Computed values

Formula; System; Method; Remark; Result
amorphous gallium zinc oxide with an atomic Ga:Zn ratio of 1:1; "O atom (bonded to 1 Ga and 2 Zn; 3.03 Å from the defect) at an O vacancy (charge +2; the missing O was bonded to 2 Ga and 1 Zn; nearest metals Ga at 2.0 Å, Ga at 2.1 Å, Zn at 2.5 Å, Ga at 3.3 Å and Ga at 3.4 Å)"; r²SCAN; "such values missed their lab check; a learned potential made the glass; the sign means little, as η is near 1"; "quadrupole coupling C_Q of ¹⁷O 4.22 MHz; field-gradient asymmetry η 0.95"
amorphous indium gallium oxide with an atomic In:Ga ratio of 2:1; "O atom (neighbours Ga at 1.83 Å (which has 4 O), In at 2.10 Å (6 O), In at 2.40 Å (5 O); 2.37 Å from the defect) at interstitial H (charge -1; as H on metal; nearest metals In at 1.9 Å, In at 2.0 Å, In at 2.3 Å, Ga at 3.2 Å and In at 3.3 Å)"; r²SCAN; "such values missed their lab check; a learned potential made the glass; usually not the lowest form at this charge"; "quadrupole coupling C_Q of ¹⁷O 4.79 MHz; field-gradient asymmetry η 0.61"
In-Ga-Zn oxide (amorphous, 1:4:1 metal atomic ratio); "O atom (bonded to 3 Ga; 3.74 Å from the defect) at interstitial H (charge +1; as a hydroxyl; nearest metals Ga at 2.3 Å, Ga at 2.6 Å, In at 2.7 Å, Zn at 3.0 Å and Ga at 3.2 Å)"; HSE06 on r2SCAN geometries; "such values missed their lab check; a learned potential made the glass"; quadrupole coupling C_Q of ¹⁷O 5.95 MHz
amorphous In-Ga oxide (In:Ga = 1:2); "O atom (bonded to 1 In and 2 Ga; 3.09 Å from the defect) at an O vacancy with two H 3.5 and 4.1 Å away (charge 0; as two H on metals; the missing O was bonded to 1 In and 2 Ga; the metals nearest to the vacant site are Ga at 2.0 Å, In at 2.0 Å, Ga at 2.3 Å, In at 3.0 Å and In at 3.5 Å)"; LAK on r2SCAN geometries; "such values missed their lab check; a learned potential made the glass"; quadrupole coupling C_Q of ¹⁷O 4.61 MHz
amorphous indium zinc oxide with an atomic In:Zn ratio of 2:1; "O atom (bonded to 3 In and 1 Zn; 2.73 Å from the defect) at an O vacancy holding one H (charge -1; as H on metal; the missing O was bonded to 3 In; nearest metals In at 1.8 Å, In at 2.1 Å, In at 2.7 Å, In at 3.5 Å and In at 3.6 Å)"; HSE06 on r2SCAN geometries; "such values missed their lab check; a learned potential made the glass; it may ionize in a larger cell; metals trap two of the electrons, and in HSE06 such forms are almost never as stable as charge +1"; quadrupole coupling C_Q of ¹⁷O -2.30 MHz
amorphous In-Ga-Zn oxide (In:Ga:Zn = 3:2:1); "O atom (bonded to 1 In, 1 Ga and 1 Zn; 2.87 Å from the defect) at interstitial H (charge -1; as H on metal; nearest metals Zn at 1.7 Å, In at 1.8 Å, In at 2.6 Å, In at 3.3 Å and Ga at 3.7 Å)"; HSE06 on r2SCAN geometries; "such values missed their lab check; a learned potential made the glass; usually not the lowest form at this charge"; quadrupole coupling C_Q of ¹⁷O 5.16 MHz
amorphous indium zinc oxide with an atomic In:Zn ratio of 1:5; "O atom (bonded to 4 Zn; 3.46 Å from the defect) at interstitial H (charge -1; as a hydroxyl; nearest metals Zn at 2.5 Å, Zn at 2.5 Å, Zn at 2.6 Å, Zn at 2.7 Å and In at 2.9 Å)"; r²SCAN; "such values missed their lab check; a learned potential made the glass; it may ionize in a larger cell; metals trap two of the electrons, and in HSE06 such forms are almost never as stable as charge +1; includes a lasting rearrangement of the glass"; "quadrupole coupling C_Q of ¹⁷O -0.73 MHz; field-gradient asymmetry η 0.71"
amorphous indium zinc oxide with an atomic In:Zn ratio of 1:2; "O atom (bonded to 1 In and 3 Zn; 3.24 Å from the defect) at an O vacancy (charge +2; the missing O was bonded to 1 In and 3 Zn; nearest metals Zn at 1.8 Å, In at 2.5 Å, Zn at 2.5 Å, Zn at 2.6 Å and In at 3.3 Å)"; HSE06 on r2SCAN geometries; "such values missed their lab check; a learned potential made the glass; includes a lasting rearrangement of the glass"; quadrupole coupling C_Q of ¹⁷O 3.28 MHz
amorphous In-Ga oxide (In:Ga = 1:5); O atom (bonded to 3 Ga at 1.81 to 1.91 Å), defect-free, quenched sample 5; r²SCAN; "such values missed their lab check; a learned potential made the glass"; "quadrupole coupling C_Q of ¹⁷O 5.65 MHz; field-gradient asymmetry η 0.81"
amorphous In-Ga-Zn oxide (In:Ga:Zn = 10:1:1); "O atom (bonded to 4 In; 3.32 Å from the defect) at interstitial H (charge -1; as a hydroxyl; nearest metals In at 2.7 Å, In at 2.8 Å, In at 2.8 Å, In at 3.0 Å and In at 3.0 Å)"; r²SCAN; "such values missed their lab check; a learned potential made the glass; metals trap two of the electrons, and in HSE06 such forms are almost never as stable as charge +1; includes a lasting rearrangement of the glass"; "quadrupole coupling C_Q of ¹⁷O 2.79 MHz; field-gradient asymmetry η 0.70"
amorphous In-Zn oxide (In:Zn = 5:1); "O atom (bonded to 2 In and 2 Zn; to 1 In and 2 Zn without the defect; 2.65 Å from the defect) at interstitial H (charge -1; as H on metal; nearest metals Zn at 1.7 Å, In at 1.9 Å, In at 2.3 Å, In at 3.1 Å and In at 3.4 Å)"; r²SCAN; "such values missed their lab check; a learned potential made the glass; usually not the lowest form at this charge"; "quadrupole coupling C_Q of ¹⁷O 3.79 MHz; field-gradient asymmetry η 0.40"
In-Ga-Zn oxide (amorphous, 2:1:3 metal atomic ratio); "O atom (bonded to 2 In and 1 Ga; 3.04 Å from the defect) at an O vacancy (charge +2; the missing O was bonded to 3 In and 1 Ga; nearest metals In at 2.2 Å, In at 2.3 Å, In at 2.5 Å, Ga at 2.6 Å and Ga at 3.1 Å)"; HSE06 on r2SCAN geometries; "such values missed their lab check; a learned potential made the glass"; quadrupole coupling C_Q of ¹⁷O 5.23 MHz
amorphous In-Ga-Zn oxide (In:Ga:Zn = 5:1:3); "O atom (of a hydroxyl; neighbours Zn at 2.20 Å (which has 5 O), In at 2.25 Å (6 O), In at 2.32 Å (5 O), In at 2.46 Å (6 O); H at 0.975 Å; 0.98 Å from the defect) at interstitial H (charge +1; as a hydroxyl; nearest metals Zn at 2.6 Å, In at 2.6 Å, In at 2.7 Å, In at 2.7 Å and In at 2.8 Å)"; r²SCAN; "such values missed their lab check; a learned potential made the glass"; "quadrupole coupling C_Q of ¹⁷O -5.64 MHz; field-gradient asymmetry η 0.25"
amorphous gallium zinc oxide with an atomic Ga:Zn ratio of 2:1; "O atom (bonded to 2 Ga and 1 Zn; 3.51 Å from the defect) at interstitial H (charge -1; as a hydroxyl; nearest metals Ga at 2.5 Å, Ga at 2.5 Å, Ga at 2.6 Å, Ga at 3.0 Å and Ga at 3.1 Å)"; LAK on r2SCAN geometries; "such values missed their lab check; a learned potential made the glass; metals trap two of the electrons; includes a lasting rearrangement of the glass"; quadrupole coupling C_Q of ¹⁷O 5.62 MHz
amorphous Ga-Zn oxide (Ga:Zn = 5:1); "O atom (bonded to 3 Ga; 2.66 Å from the defect) (the higher in coupling of 2 such) at an O vacancy holding two H (charge 0; as two H on metals; the missing O was bonded to 3 Ga; nearest metals Ga at 1.7 Å, Ga at 1.9 Å, Ga at 2.3 Å, Ga at 3.3 Å and Ga at 3.4 Å)"; r²SCAN; "such values missed their lab check; a learned potential made the glass"; "quadrupole coupling C_Q of ¹⁷O 6.20 MHz; field-gradient asymmetry η 0.46"
amorphous indium gallium oxide with an atomic In:Ga ratio of 3:1; "O atom (bonded to 4 In; 3.91 Å from the defect) at interstitial H (charge +1; as a hydroxyl; nearest metals Ga at 2.2 Å, In at 2.6 Å, In at 3.0 Å, Ga at 3.1 Å and In at 3.2 Å)"; r²SCAN; "such values missed their lab check; a learned potential made the glass"; "quadrupole coupling C_Q of ¹⁷O -3.06 MHz; field-gradient asymmetry η 0.35"
amorphous indium zinc oxide with an atomic In:Zn ratio of 1:1; "O atom (bonded to 3 In and 1 Zn; 2.88 Å from the defect) at interstitial H (charge -1; as a hydroxyl; nearest metals In at 2.5 Å, In at 2.5 Å, In at 2.7 Å, Zn at 2.8 Å and In at 2.9 Å)"; LAK on r2SCAN geometries; "such values missed their lab check; a learned potential made the glass; it may ionize in a larger cell; metals trap two of the electrons, and in HSE06 such forms are almost never as stable as charge +1; the sign means little, as η is near 1"; quadrupole coupling C_Q of ¹⁷O -3.29 MHz
In-Ga-Zn oxide (amorphous, 5:1:6 metal atomic ratio); "O atom (bonded to 2 In and 1 Zn; to 2 In and 2 Zn without the defect; 2.73 Å from the defect) at an O vacancy holding one H (charge +1; as H on metal; the missing O was bonded to 3 In and 1 Zn; nearest metals Zn at 2.0 Å, In at 2.3 Å, In at 2.4 Å, In at 2.8 Å and In at 2.8 Å)"; LAK on r2SCAN geometries; "such values missed their lab check; a learned potential made the glass"; quadrupole coupling C_Q of ¹⁷O 4.63 MHz
amorphous gallium zinc oxide with an atomic Ga:Zn ratio of 1:5; O atom (bonded to 4 Zn at 1.97 to 2.14 Å), quenched, defect-free, sample ID 5; HSE06 on r2SCAN geometries; "such values missed their lab check; a learned potential made the glass"; quadrupole coupling C_Q of ¹⁷O -1.78 MHz
In-Ga-Zn oxide (amorphous, 1:1:2 metal atomic ratio); O atom (bonded to 1 Ga and 3 Zn at 1.88 to 2.08 Å), quenched, defect-free, sample ID 8; r²SCAN; "such values missed their lab check; a learned potential made the glass"; "quadrupole coupling C_Q of ¹⁷O -4.23 MHz; field-gradient asymmetry η 0.41"
amorphous Ga2O3; "O atom (bonded to 3 Ga; 2.57 Å from the defect) at an O vacancy holding two H (charge 0; as two H on metals; the missing O was bonded to 3 Ga; nearest metals Ga at 1.8 Å, Ga at 1.9 Å, Ga at 2.0 Å, Ga at 2.8 Å and Ga at 3.2 Å)"; LAK on r2SCAN geometries; "such values missed their lab check; a learned potential made the glass"; quadrupole coupling C_Q of ¹⁷O 3.07 MHz
amorphous indium gallium oxide with an atomic In:Ga ratio of 1:1; "O atom (neighbours Ga at 1.82 Å (which has 4 O), Ga at 2.00 Å (4 O), In at 2.16 Å (6 O), In at 2.31 Å (6 O); 2.33 Å from the defect) at an O vacancy holding one H (charge +1; as H on metal; the missing O was bonded to 1 In and 2 Ga; nearest metals Ga at 1.9 Å, In at 2.2 Å, Ga at 2.4 Å, Ga at 2.9 Å and Ga at 3.5 Å)"; r²SCAN; "such values missed their lab check; a learned potential made the glass"; "quadrupole coupling C_Q of ¹⁷O -3.44 MHz; field-gradient asymmetry η 0.16"
In-Ga-Zn oxide (amorphous, 2:3:1 metal atomic ratio); "O atom (bonded to 1 In and 2 Zn; 3.17 Å from the defect) at an O vacancy (charge 0; the missing O was bonded to 2 In and 2 Ga; nearest metals Ga at 1.7 Å, In at 1.9 Å, Ga at 2.6 Å, In at 2.7 Å and Ga at 3.6 Å)"; HSE06 on r2SCAN geometries; "such values missed their lab check; a learned potential made the glass"; quadrupole coupling C_Q of ¹⁷O -5.48 MHz
amorphous InGaZnO₄ generated with a cooling rate of 3 K/ps; "O atom (bonded to 1 In and 2 Ga; 2.55 Å from the defect) at an O vacancy with one H 3.6 Å away (charge -1; as H on metal; the missing O was bonded to 2 In and 1 Zn; the metals nearest to the vacant site are Zn at 1.4 Å, Ga at 1.5 Å, In at 2.4 Å, Zn at 2.9 Å and Zn at 3.5 Å)"; LAK on r2SCAN geometries; "such values missed their lab check; a learned potential made the glass; metals trap two of the electrons, and in HSE06 such forms are almost never as stable as charge +1"; quadrupole coupling C_Q of ¹⁷O 4.97 MHz
In-Ga-Zn oxide (amorphous, 2:1:2 metal atomic ratio); O atom (bonded to 1 In and 2 Zn at 1.87 to 2.01 Å), quenched, defect-free, sample ID 7; HSE06 on r2SCAN geometries; "such values missed their lab check; a learned potential made the glass"; quadrupole coupling C_Q of ¹⁷O 5.22 MHz
amorphous gallium zinc oxide with an atomic Ga:Zn ratio of 1:2; "O atom (bonded to 2 Ga and 2 Zn; 2.92 Å from the defect) at interstitial H (charge -1; as a hydroxyl; nearest metals Ga at 2.4 Å, Ga at 2.6 Å, Zn at 2.6 Å, Zn at 2.8 Å and Zn at 3.0 Å)"; r²SCAN; "such values missed their lab check; a learned potential made the glass; metals trap two of the electrons, and in HSE06 such forms are almost never as stable as charge +1"; "quadrupole coupling C_Q of ¹⁷O 3.33 MHz; field-gradient asymmetry η 0.40"
amorphous indium zinc oxide with an atomic In:Zn ratio of 1:3; "O atom (bonded to 1 In and 3 Zn; 3.42 Å from the defect) at interstitial H (charge -1; as a hydroxyl; nearest metals In at 2.5 Å, Zn at 2.5 Å, Zn at 2.6 Å, Zn at 2.6 Å and Zn at 2.7 Å)"; r²SCAN; "such values missed their lab check; a learned potential made the glass; it may ionize in a larger cell; metals trap two of the electrons, and in HSE06 such forms are almost never as stable as charge +1; includes a lasting rearrangement of the glass; the sign means little, as η is near 1"; "quadrupole coupling C_Q of ¹⁷O -2.65 MHz; field-gradient asymmetry η 0.98"